With B3LYP-D4/C-PCM with 12 explicit outer waters, we obtain for [WO(O2)(OH)2(H2O)2] dissolved in water (pentagonal bipyramidal, singlet, ligand bound by 2 O; ligand, in any protonation state: peroxide) an average W–O(ligand) bond length of 1.969 angstrom, an average tungsten–oxo bond length of 1.739 angstrom, an average W–O distance to the hydroxo ligands of 1.964 angstrom, an average W–OH₂ bond length of 2.192 angstrom, a number of H-bonds donated to outer-shell waters of 5 and a total number of HBs accepted from the outer solvating waters of 5.